Computed values

Sn₇Ge₅Pb₂ (#8)
functional: DFT (r2SCAN)
average distance from the Pb site to its 4 nearest neighbors: 2.799 Å

C₄H₁₀F₄PbS₂ (#14)
functional: HSE06+D3
average distance from the Pb site to its 4 nearest neighbors: 2.069 Å

Pb₂CaCs₂Te₄ (#12)
functional: DFT (r2SCAN)
average distance from the Pb site to its 4 nearest neighbors: 3.150 Å

Pb2Zn2Se3Te (C2)
functional: DFT-PBEsol
average distance from the Pb site to its 4 nearest neighbors: 2.987 Å

Pb3Hg2ZnTe6 (Cm)
functional: DFT (r2SCAN)
average distance from the Pb site to its 4 nearest neighbors: 3.186 Å

Pb6Zn4Se2TeS7 (Pm)
functional: DFT (r2SCAN)
average distance from the Pb site to its 4 nearest neighbors: 2.959 Å